a-SiO₂ with 4.1 OH/nm², reaction O-Si(OMe)3* + H2O → O-Si(OH)(OMe)2* + MeOH (co-reactant's ligand exchange; following O-H* + Si(OMe)4 → O-Si(OMe)3* + MeOH; the grafted Si is bonded to one O of the surface), lateral cell area of 1.45 nm² by HSE06-D3(BJ)//r²SCAN+rVV10 (remark: r2SCAN+rVV10 missed its lab check on barriers; a higher saddle may lie on the way; one patch of a glass that a learned potential made) → activation barrier from the adsorbed state 1.09 eV, E_TS relative to separated reactants 0.63 eV, reverse barrier from the adsorbed products 0.73 eV